DFT results

Within r2SCAN, cadmium-doped 4H-SiC (P6_3mc) containing 1.3×10²¹ cm⁻³ of substitutional Cd_C (2.78% of that sublattice) (periodic array of neutral dopants, site beside 4 Si (hexagonal), at the undoped r2SCAN lattice, site symmetry 3m, no spin-orbit coupling) (remark: not checked against measurements; another form is close in energy, and other methods may prefer it) is found to have a calculated mean energy of the second-lowest impurity band in the gap relative to the VBM of 1.96 eV, a calculated E_min − E_VBM of the second-lowest impurity band in the gap of 1.66 eV, a calculated highest energy of the second in-gap impurity band from the bottom above the top of the valence band of 2.63 eV, an occupation fraction of the 2nd-lowest gap-state impurity band of 80 %, a Cd character of the second-lowest impurity band in the band gap of 29 % and a weight on atoms neighboring Cd of the second-lowest impurity band in the band gap of 30 %.
GaN (P63mc) with Sb on 2.78% of the N sites (1.2×10²¹ cm⁻³) (periodic array of neutral dopants, at the undoped r2SCAN lattice, no spin-orbit coupling) was studied in HSE06 on r2SCAN geometries (remark: not checked against measurements), where its calculated mean energy of the second-lowest impurity band in the gap relative to the VBM equals 1.00 eV, its calculated E_min − E_VBM of the second-lowest impurity band in the gap equals 0.85 eV, its calculated highest energy of the second in-gap impurity band from the bottom above the top of the valence band equals 1.44 eV, its occupation fraction of the 2nd-lowest gap-state impurity band equals 100 %, its Sb character of the second-lowest impurity band in the band gap equals 39 % and its weight on atoms neighboring Sb of the second-lowest impurity band in the band gap equals 17 %.